DFT results

According to HSE06, Fe3Ta2Se8 (Pbam) has a calculated band gap of 0.3 eV.
According to HSE06, K2AgNbS4 (Fddd) has a calculated band gap of 2.5 eV.
At the r2SCAN level, ZrAsTe (Immm) shows a shear modulus of 45.2 GPa, a Young's modulus of 111 GPa, a Poisson ratio of 0.23, a density of 6.74 g/cm³, a hydrostatic bulk modulus of 67.2 GPa and a universal anisotropy index of 0.78.
According to r2SCAN, Sr2Rh4AgSb3 (P-4m2) has an interband ε2 (3 eV) of 8.8 and an interband ε2 (5 eV) of 5.3.